Computed values

| Compound | System | Functional | Remark | Result |
|---|---|---|---|---|
| anatase TiO2 (I41/amd) doped with Ta on 1.56% of the Ti sites (4.6×10²⁰ cm⁻³) | neutral dopants arranged periodically, fixed undoped r2SCAN cell, without spin-orbit interaction | TASK on r2SCAN geometries | not checked against measurements | Fermi level above the conduction band edge (undoped host with as many electrons in jellium) 0.201 eV |
| AlP (F-43m) with Si replacing 3.12% of the Al atoms (7.6×10²⁰ cm⁻³) | neutral dopants arranged periodically, fixed undoped r2SCAN cell, without spin-orbit interaction | TASK on r2SCAN geometries | not checked against measurements | Fermi level above the conduction band edge (undoped host with as many electrons in jellium) 0.376 eV |
| substitutionally doped 2H-MoSe2 (P63/mmc, Cl on Se, site fraction 6.25%, N_Cl = 2.0×10²¹ cm⁻³) | bulk layered host, neutral dopants in periodic supercell geometry, lattice held at undoped r2SCAN+rVV10 values, site sym. 3m, w/o SOC | r2SCAN on r2SCAN+rVV10 geometries | not checked against measurements; another form is close in energy, and other methods may prefer it | Fermi level above the conduction band edge (undoped host with as many electrons in rigid bands) 0.228 eV; density of states at the Fermi level (undoped host with as many electrons in rigid bands) 2e+22 per eV per cm³ |
| AlP (F-43m) with Te on 1.56% of the P sites (3.8×10²⁰ cm⁻³) | periodic array of neutral dopants, at the undoped r2SCAN lattice, no spin-orbit coupling | r²SCAN | not checked against measurements | Fermi level above the conduction band edge (undoped host with as many electrons in rigid bands) 0.234 eV; density of states at the Fermi level (undoped host with as many electrons in rigid bands) 2.7e+21 per eV per cm³ |
| cubic SrTiO3 (Pm-3m) with La on 12.5% of the Sr sites (2.1×10²¹ cm⁻³) | periodic array of neutral dopants, at the undoped r2SCAN lattice, no spin-orbit coupling | LAK on r2SCAN geometries | not checked against measurements; forms that distort the whole host were lower | Fermi level above the conduction band edge (undoped host with as many electrons in jellium) 0.221 eV |
| GaSb (F-43m) with Si on 3.12% of the Ga sites (5.5×10²⁰ cm⁻³) | periodic array of neutral dopants, at the undoped r2SCAN+rVV10 lattice, no spin-orbit coupling | TASK on r2SCAN geometries | not checked against measurements | Fermi level above the conduction band edge (undoped host with as many electrons in rigid bands) 0.546 eV; density of states at the Fermi level (undoped host with as many electrons in rigid bands) 2.8e+21 per eV per cm³ |
| antimony-doped rutile GeO2 (P42/mnm), 2.08% Ge-site substitution, 7.5×10²⁰ cm⁻³ | neutral dopants arranged periodically, fixed undoped r2SCAN cell, without spin-orbit interaction | LAK on r2SCAN geometries | not checked against measurements | Fermi level above the conduction band edge 0.853 eV |
| Te-substituted InGaZnO4 (R3m, 11.1% of the In sublattice, 1.4×10²¹ cm⁻³) | host crystal with unmixed Ga and Zn layers at its undoped r2SCAN lattice constants, regularly spaced neutral dopants on sites with mirror symmetry only, without spin-orbit effects | TASK on r2SCAN geometries | not checked against measurements; another form is close in energy, and other methods may prefer it | Fermi level above the conduction band edge (undoped host with as many electrons in rigid bands) 1.249 eV; density of states at the Fermi level (undoped host with as many electrons in rigid bands) 2.1e+21 per eV per cm³ |
| B-substituted ZnO (P63mc, Zn-site dopant fraction 1.39%, dopant density 5.9×10²⁰ cm⁻³) | neutral dopants arranged periodically, fixed undoped r2SCAN cell, without spin-orbit interaction | r²SCAN | not checked against measurements | Fermi level above the conduction band edge 0.861 eV |
| I-substituted InGaZnO4 (R3m, 2.78% of the O sublattice, 1.4×10²¹ cm⁻³) | Ga and Zn separated into different layers, periodic neutral dopants, 1Ga+3Zn neighbor site, undoped r2SCAN lattice parameters, w/o SOC | HSE06 on r2SCAN geometries | not checked against measurements | Fermi level above the conduction band edge (undoped host with as many electrons in jellium) 1.374 eV |
| InN (P63mc) with Te on 2.78% of the N sites (8.9×10²⁰ cm⁻³) | periodic array of neutral dopants, at the undoped r2SCAN lattice, no spin-orbit coupling | TASK on r2SCAN geometries | not checked against measurements | Fermi level above the conduction band edge (undoped host with as many electrons in rigid bands) 1.530 eV; density of states at the Fermi level (undoped host with as many electrons in rigid bands) 1.5e+21 per eV per cm³ |
| CdTe (F-43m) with Br on 6.25% of the Te sites (9.0×10²⁰ cm⁻³) | periodic array of neutral dopants, at the undoped r2SCAN+rVV10 lattice, no spin-orbit coupling | r²SCAN | not checked against measurements; the sampled k-points may miss some valleys | Fermi level above the conduction band edge (undoped host with as many electrons in jellium) 1.143 eV |
| CdSe:Br (wurtzite, P6₃mc) with Br replacing 2.78% of the Se atoms (4.9×10²⁰ cm⁻³) | ordered neutral dopants, r2SCAN+rVV10 lattice parameters of the pristine host, spin-orbit coupling neglected | HSE06 on r2SCAN geometries | not checked against measurements | Fermi level above the conduction band edge (undoped host with as many electrons in jellium) 1.124 eV |
| S-doped cubic BN (F-43m) with 1.56% of the N sites substituted (1.3×10²¹ cm⁻³) | neutral dopants arranged periodically, fixed undoped r2SCAN cell, without spin-orbit interaction | HSE06 on r2SCAN geometries | not checked against measurements | Fermi level above the conduction band edge (undoped host with as many electrons in rigid bands) 0.494 eV; density of states at the Fermi level (undoped host with as many electrons in rigid bands) 4.2e+21 per eV per cm³ |
| diamond (Fd-3m) with Bi on 3.12% of the C sites (5.5×10²¹ cm⁻³) | periodic array of neutral dopants, at the undoped r2SCAN lattice, no spin-orbit coupling | HSE06 on r2SCAN geometries | not checked against measurements; the band is ill-defined, so it's taken as rigid; dopant states pin the Fermi level, so the carrier count is an estimate | Fermi level above the conduction band edge 0.164 eV |
| InGaZnO4:La (R3m) at a doping concentration of 7.7×10²⁰ cm⁻³ (6.25% of Zn replaced) | crystalline, Ga and Zn in distinct layers, ordered neutral dopants, lattice constants fixed at pristine r2SCAN values, SOC neglected | r²SCAN | not checked against measurements | Fermi level above the conduction band edge (undoped host with as many electrons in rigid bands) 1.000 eV; density of states at the Fermi level (undoped host with as many electrons in rigid bands) 1.5e+21 per eV per cm³ |
| Se-doped BP (F-43m, 6.25% of P sites substituted, 2.7×10²¹ cm⁻³) | neutral dopants arranged periodically, fixed undoped r2SCAN cell, without spin-orbit interaction | HSE06 on r2SCAN geometries | not checked against measurements | Fermi level above the conduction band edge 0.467 eV |
| AlAs (F-43m) with Te on 6.25% of the As sites (1.4×10²¹ cm⁻³) | periodic array of neutral dopants, at the undoped r2SCAN lattice, no spin-orbit coupling | r²SCAN | not checked against measurements | Fermi level above the conduction band edge 0.469 eV |
| MgZnO2 (Pmc2₁) with 1.56% F on the O site, 6.6×10²⁰ F atoms/cm³ | ordered alloy, periodic array of neutral dopants, site beside 2 Mg and 2 Zn, at the undoped r2SCAN lattice, site symmetry m, no spin-orbit coupling | r²SCAN | not checked against measurements; another form is close in energy, and other methods may prefer it | Fermi level above the conduction band edge (undoped host with as many electrons in jellium) 0.754 eV |
| Te-doped InAlP2 (P4̅m2), 1.56% Te_P, 3.4×10²⁰ cm⁻³ | ordered alloy phase, periodic dopants in the neutral charge state, undoped r2SCAN lattice vectors, spin-orbit effects omitted | r²SCAN | not checked against measurements; the sampled k-points may miss some valleys | Fermi level above the conduction band edge 0.177 eV |
| CdTe (F-43m) with Al replacing 1.56% of the Cd atoms (2.3×10²⁰ cm⁻³) | ordered neutral dopants, r2SCAN+rVV10 lattice parameters of the pristine host, spin-orbit coupling neglected | LAK on r2SCAN geometries | not checked against measurements | Fermi level above the conduction band edge (undoped host with as many electrons in rigid bands) 0.747 eV; density of states at the Fermi level (undoped host with as many electrons in rigid bands) 7.1e+20 per eV per cm³ |
| MgZnO2 (Pmc21) with Nb on 3.12% of the Zn sites (6.6×10²⁰ cm⁻³) | ordered alloy, periodic array of neutral dopants, at the undoped r2SCAN lattice, no spin-orbit coupling | r²SCAN | not checked against measurements | Fermi level above the conduction band edge (undoped host with as many electrons in rigid bands) 0.752 eV; density of states at the Fermi level (undoped host with as many electrons in rigid bands) 1.6e+21 per eV per cm³ |
| InN (P63mc) with S on 2.78% of the N sites (8.9×10²⁰ cm⁻³) | periodic array of neutral dopants, at the undoped r2SCAN lattice, no spin-orbit coupling | LAK on r2SCAN geometries | not checked against measurements | Fermi level above the conduction band edge 1.499 eV |
| α-Ga2O3 (R-3c) with F/(F+O) = 4.17% (2.6×10²¹ cm⁻³) | neutral dopants arranged periodically, fixed undoped r2SCAN cell, without spin-orbit interaction | TASK on r2SCAN geometries | not checked against measurements | Fermi level above the conduction band edge (undoped host with as many electrons in rigid bands) 1.726 eV; density of states at the Fermi level (undoped host with as many electrons in rigid bands) 3.1e+21 per eV per cm³ |